La atom dissolved interstitially in amorphous Cu<sub>50</sub>Zr<sub>50</sub>, initially placed in the largest voids and relaxed, averaged over sites by r2SCAN meta-GGA (remark: a learned potential made the glass) -> Bader charge of La (at rest) 0.78 e, Bader volume of La (at rest) 22.3 Å³, magnetic moment of La (at rest) 0 μB, distance from La to its nearest atom (at rest) 2.77 Å
bond scission in Hf(CH<sub>3</sub>)* yielding Hf(CH<sub>2</sub>)* + H* on Si-terminated HfSi(210) (axes chosen so that b < c < a) by RPBE//rev-vdW-DF2 -> activation barrier from the adsorbed reactant 1.08 eV
GaN:Lu (33.3 cat%), layered hexagonal structure with the layers fixed flat, on a wurtzite-phase (0001) template at -3% epitaxial strain, single quasirandom Ga<sub>32</sub>Lu<sub>16</sub>N<sub>48</sub> supercell by r2SCAN+rVV10 -> volume per cation site 26.79 Å³, c/a ratio 1.791, mean in-plane stress (positive if tensile) -9.1 GPa
extra strontium atom in sp² amorphous BN, midgap Fermi level by r2SCAN meta-GGA (remark: not checked against measurements; the glass is a bond-switching model) -> most stable charge state 2 e
gas-phase reaction Sb(CF3)3 → Sb(CF3)2 + CF3 by a collision-limit estimate on PBE0-D3(BJ) (remark: not checked against measurements) -> log10 of an upper bound on the high-pressure rate constant in s⁻¹ (300 °C) 0.5
Ge(111):H (1 H per top Ge), etch step (*Ge)SiH3 → *GeH + SiH2(g) (SiH2 leaving), supercell cross-section 1.25 nm² by r2SCAN+rVV10 (remark: this method missed its lab check on barriers; a lower path may exist; no saddle was found) -> activation barrier 3.15 eV
copper (Fm-3m, #225), pair of substitutional germanium (replacing copper) and interstitial oxygen atoms, supercell of 108 sites, pair distance 4.02 Å, 1 shared host neighbour, O with 6 neighbouring Cu by r2SCAN meta-GGA -> change in the relaxation volume on pairing -0.2 Å³, largest displacement of a host atom 0.19 Å, Bader charge of Ge 0.00 e, shortest Ge-Cu distance 2.46 Å, displacement of Ge off the lattice site 0.04 Å, Bader charge of O -1.15 e
aqueous [Hg(C2H3O2)2(H2O)2], distorted seesaw, singlet, ligand bound by 2 carboxyl O; ligand, in any protonation state: acetate by ωB97M-V/SMD//B3LYP-D4 with no outer waters -> lowest Wiberg bond order from Hg to the ligand's carboxyl O 0.34, highest Wiberg bond order from Hg to the ligand's carboxyl O 0.35, Wiberg bond order from Hg to water 0.04
4H-SiC (P63mc), interstitial Pt, 4H polytype, neutral, 1e20 defects/cm³, averaged over directions by r2SCAN + T-matrix and Boltzmann transport (remark: this method missed its lab check) -> lattice thermal conductivity at 300 K (free paths limited by boundaries to 20 nm) 21.7 W/(m K), lattice thermal conductivity at 300 K (free paths limited by boundaries to 100 nm) 39.6 W/(m K), lattice thermal conductivity at 300 K (free paths limited by boundaries to 1000 nm) 54.6 W/(m K)
thermal ALD of MoSi<sub>2</sub> on Mo/Si-terminated tetragonal MoSi<sub>2</sub>(110) from MoO<sub>2</sub>Br<sub>2</sub>, then SiHCl<sub>3</sub>, then H<sub>2</sub>, doses: 10 Pa for 2 s then 100 Pa for 10 s then 100 Pa for 10 s, with 5 s purges by a mean-field microkinetic model on RPBE//rev-vdW-DF2 (worse than guessing on published processes) (remark: this model missed its lab check; some by-products' volatility is assumed; no growth of MoSi2, with solid SiO2 favoured; that may be false, as this functional puts deposition too far uphill; not yet steady) -> net Mo growth per cycle (200 °C) 0.014 atoms/nm², net Si growth per cycle (200 °C) 0.028 atoms/nm²
interstitial H near Si<sub>3</sub>N<sub>4</sub>-covered polar faces of GaN, 4.7 Å deep in a-Si<sub>3</sub>N<sub>4</sub> from interface 2 with the (000-1) N face of GaN, coordination 1 N (q = +1), 1 Si (q = -1) by HSE06 hybrid DFT (remark: one site in one model; this method missed its lab check) -> transition level above valence band of GaN (+1/-1) 3.15 eV, transition level below conduction band of GaN (+1/-1) 0.06 eV, transition level above valence band of amorphous Si3N4 (+1/-1) 2.73 eV, transition level below conduction band of amorphous Si3N4 (+1/-1) 1.71 eV
monolayer MoS2, with one top S in 16 missing, reaction ZnEt2 → ZnEt* + Et* (dissociative adsorption), periodic surface cell, 1.40 nm² by RPBE//r2SCAN+rVV10 (remark: not checked against measurements; a structure isn't fully relaxed) -> reaction energy (from the separated reactants to the product) 2.17 eV
amorphous phase of ZrSiO<sub>4</sub>, reaction Zr-O + NH3 → Zr-NH2 + H-O of one molecule with one Zr-O bond, attack on Zr bonded to 6 O, cleaving one typical 1.99 Å bond to O that links 3 Zr, at 107° and 119° to that bond by r2SCAN+rVV10 (remark: not checked against measurements; a learned potential made the glass; other bonds change too; the search is unsure in glasses with a metal) -> energy of the molecule beside the bond before it reacts (relative to the free gas and the empty glass) 0.14 eV
In<sub>2</sub>O<sub>3</sub> (amorphous), In atom (with a share of the trapped electrons; neighbours O at 2.11, 2.23, 2.23, 2.28 and 2.42 Å; nearest metal In at 3.22 Å; 1.95 Å from the defect) at an O vacancy (charge 0; the missing O was bonded to 4 In; nearest metals In at 1.8 Å, In at 1.9 Å, In at 2.2 Å, In at 2.9 Å and In at 3.5 Å) by HSE06 on r2SCAN geometries (remark: such values missed their lab check, which had only other elements; a learned potential made the glass; it may ionize in a larger cell) -> quadrupole coupling C_Q of ¹¹⁵In 74 MHz, field-gradient asymmetry η 0.16
the aqueous cleavage of the Si-O bond of Si(OSiH3)2F-OSiH3 (a cluster model of SiO2) by water, 3 further explicit waters, in pure water, associative path by ωB97M-V/SMD//B3LYP-D4 (remark: this method missed its lab check) -> electronic energy of the third transition state relative to the separated reactants (H transfer) -2.1 kJ/mol
near-interfacial V_O in an amorphous Al<sub>2</sub>O<sub>3</sub>/SiO<sub>2</sub> bilayer, both layers amorphous, 0.5 Å into the amorphous SiO2 from interface 1, total charge 0, reaction: the O vacancy + H2 → 2 H on its cations by r2SCAN meta-GGA (remark: one path at one site in one model; only H's modes are counted; not checked against measurements) -> zero-point correction to the forward barrier (with hydrogen) 0.054 eV, zero-point correction to the forward barrier (with deuterium) 0.038 eV, zero-point correction to the reverse barrier (with hydrogen) -0.097 eV, zero-point correction to the reverse barrier (with deuterium) -0.068 eV, zero-point correction to the reaction energy (with hydrogen) 0.150 eV, zero-point correction to the reaction energy (with deuterium) 0.106 eV
Nb (Im-3m), free-standing 3.99 nm thick (110) film, 17 atomic layers by RPBE on rescaled r2SCAN geometries (remark: a lower magnetic state may have been missed) -> density of states at the Fermi level 1.49 states/(eV atom)
splitting of an adsorbed NHNH molecule into 2 NH adspecies on Ir(100) by r2SCAN+rVV10//rev-vdW-DF2 (remark: not checked against measurements) -> reaction energy (each species adsorbed separately) -0.63 eV
Al grain-boundary diffusion in the (10-13)[1-210] symmetric tilt GB of HCP Ru by DFT (PBEsol) (remark: the same calculation in r2SCAN missed its lab check) -> energy of the substitutional Al above the most stable state of Al there 0.00 eV, energy of the pair of substitutional Al and a vacancy on Ru sites above the most stable state of Al there 2.02 eV
polar-face SiO<sub>2</sub>/4H-SiC interface model 3, Si atom (bonded to 2 O at 1.64 to 1.67 Å, 1 C at 1.94 Å and 1 Si at 2.50 Å; 1.4 Å from the defect's centre; 1.3 Å into the amorphous SiO2 from the interface at the C face (000-1) of 4H-SiC) at an O vacancy (charge 0; 1.7 Å into the amorphous SiO2 from the interface at the C face (000-1) of 4H-SiC) in a stack by PBEsol ΔSCF on HSE06 geometries (remark: atoms' shifts narrowly missed their lab check; one small model of the interface; the frozen core made Si's shifts 12% too large in test molecules; includes this model's interface dipole) -> core-level Si 2p binding-energy shift (relative to the mean line inside the 4H-SiC without the defect) 1.27 eV, initial-state part of the Si 2p shift (relative to the mean line inside the 4H-SiC without the defect) 0.92 eV, final-state (screening) part of the Si 2p shift (relative to the mean line inside the 4H-SiC without the defect) 0.35 eV
*SiFI<sub>2</sub> → *SiFI + *I on the Co/Si-terminated CoSi<sub>2</sub>(110) facet by rev-vdW-DF2 (remark: not checked against measurements) -> reaction energy (each species adsorbed separately) -0.18 eV
adsorbed H<sub>2</sub> on tetragonal WSi<sub>2</sub>(112) (Si termination, 7.2 F/nm² preadsorbed), cell cross-section 1.24 nm^2 by r2SCAN+rVV10//rev-vdW-DF2 (remark: the same calculation in rev-vdW-DF2 missed its lab check on clean surfaces; the surface itself rearranges; may include a further rebuilding of the surface) -> adsorption energy (negative if bound) -0.09 eV, change in adsorption energy from the clean surface (positive if weaker) -0.03 eV
Al<sub>2</sub>O<sub>3</sub> (amorphous, 7.2 surface F per nm²), reacted SiHCl3 (split into Cl2HSi (on O) and Cl (on Al)), adsorption density 0.90 nm⁻² by r2SCAN on r2SCAN+rVV10 geometries (remark: one small patch, and a learned potential made the glass; the surface is metastable, as it has a lower form; other products may be lower) -> shift of the vacuum level by the adsorbate (relative to the adsorbate-free surface) 0.52 eV
amorphous In-Zn mixed oxide with a molar In-to-Zn ratio of 5:1, O atom (bonded to 4 In; 3.59 Å from the defect) at an O vacancy (charge +2; the missing O was bonded to 3 In; nearest metals In at 2.1 Å, In at 2.1 Å, In at 2.7 Å, Zn at 3.0 Å and In at 3.8 Å) by HSE06 on r2SCAN geometries (remark: such values missed their lab check; a learned potential made the glass) -> quadrupole coupling C_Q of ¹⁷O -1.90 MHz
GaN(0001) with θ(Cl) = 3/4 ML, 1 ML being one per top Ga, one impact of a neutral 25 eV Ar atom, perpendicular incidence, impact site 0.1 Å from the centre of the largest hollow among the top atoms, path missing Ga (0.1 Å below the top) by 0.89 Å and N (0.7 Å below the top) by 0.96 Å, slab temperature 0 K, depth origin at the host's highest atom, increasing downward by r2SCAN molecular dynamics (remark: one trajectory, not a mean) -> kinetic energy of the slab (at 1.2 fs) 0.00 eV, kinetic energy of the slab (at 7.1 fs) 0.00 eV, kinetic energy of the slab (at 13 fs) 0.01 eV, kinetic energy of the slab (at 19.1 fs) 0.10 eV, kinetic energy of the slab (at 25.6 fs) 0.68 eV, kinetic energy of the slab (at 32.5 fs) 2.05 eV
cluster of 5 Zn atoms on graphene, most stable 3D or vertical isomer by r2SCAN+rVV10 -> shortest Zn-Zn distance within the cluster 2.56 Å, shortest distance to a surface C atom 3.42 Å, net Bader charge on the cluster 0.07 e, net Hirshfeld spin moment on the cluster 0.0 μB, adhesion energy against the free cluster frozen in this shape (positive if bound) 0.58 eV
zinc-blende Si<sub>0.5</sub>Ge<sub>0.5</sub>, Sn<sub>Ge</sub>-V<sub>Si</sub>, an ordered alloy, charge 0, spin 1, about C3v symmetry, nucleus: Ge with 4 Si at 2.39 to 2.41 Å, 4.01 Å from the atom with the most spin, mean of 6 alike by DD-PBE0 on HSE06 geometries (remark: the ground state is unsure; probably depends on the cell's size) -> net spin on the atom (in its Voronoi cell) 0.027 electrons
amorphous In-Ga mixed oxide with a molar In-to-Ga ratio of 1:5, O atom (bonded to 1 In and 2 Ga at 1.84 to 2.19 Å), non-defective cell, melt-quench realization 5 by HSE06 on r2SCAN geometries (remark: such values missed their lab check; a learned potential made the glass; the sign means little, as η is near 1) -> quadrupole coupling C_Q of ¹⁷O -5.84 MHz
single In_ad on TiN(111) + 1 ML F (adlayer at the next N lattice positions) by r2SCAN+rVV10 (remark: an idealized termination) -> distance to the nearest F atom (at the easiest hop's saddle) 2.38 Å, height above the clean surface's outermost atom (at the easiest hop's saddle) 2.02 Å, Bader charge (at the easiest hop's saddle) 0.86 e, magnitude of its Hirshfeld spin moment (at the easiest hop's saddle) 0.00 μB
diffusion of the interstitial B along the Σ7 (321)[-111] symmetric tilt grain boundary in CsCl-type RuAl by DFT (PBEsol) (remark: not checked against measurements) -> migration barrier (along [-111]) 1.05 eV, migration barrier (along [1-45]) 2.64 eV, migration barrier in the easiest direction minus the bulk's -0.32 eV, migration barrier in the easiest direction minus the bulk's, plus the segregation energy -1.81 eV
unsupported (111) nanosheet comprising 5 cationic layers of orthorhombic Pca21-Hf<sub>0.5</sub>Zr<sub>0.5</sub>O<sub>2</sub>, c-axis polarization, plane-by-plane Hf/Zr alternation, top and bottom each with 4 × (2 F in place of one O) per 45 Å² cell by one-shot HSE06 on r2SCAN+rVV10 orbitals and geometries (remark: not checked against measurements; includes the effect of the field from its faces' net charge) -> excess energy per surface area (mean of both faces, relative to the crystal and free HF and H2O at 0 K) -1.032 J/m², energy relative to the bulk monoclinic (P21/c) phase and free HF and H2O at 0 K -226.2 meV per cation, energy change from the bare film (per O replaced by 2 F, taking up HF and giving off H2O, negative if favorable) -1.648 eV
gaseous SiH2F, name: fluorosilyl radical by binary-encounter-Bethe (BEB) theory on G0W0 levels//ωB97X-D3(BJ) (remark: this method missed its lab check) -> peak total electron-impact ionization cross section 4.94 Å²